Compound  System  Method  Remark  log10 uptake-rate ratio, Ru(0001) over SiOCH, at 150 °C (lower bound)  Maximum log10 ratio of uptake rates, Ru(0001) over SiOCH, at 150 °C (upper bound)
bare Ru(0001) vs. methylated amorphous SiO₂ standing in for SiOCH, σ(Si-CH₃) = 2.8 nm⁻², σ(OH) = 1.4 nm⁻²  initial uptake of (2,4-dimethylpentadienyl)(ethylcyclopentadienyl)ruthenium after the inhibitor (dimethylamino)trimethylsilane (100 Pa; a layer with a one-molecule gap in each cell wherever it stays, which leaves SiOCH with none), precursor partial pressure 10 Pa  transition-state theory on rev-vdW-DF2//r2SCAN+rVV10 (no better than guessing on published processes)  this method missed its lab check on sticking probabilities; first steps on ideal surfaces, not a film's selectivity; one patch of a glass that a learned potential made; the limits are for a further step that takes 1 s or no time; the slab may have a lower form; this approach missed its lab check on selectivity; uptake on Ru(0001) may be too high; uptake on SiOCH may be too low  11.8  13.3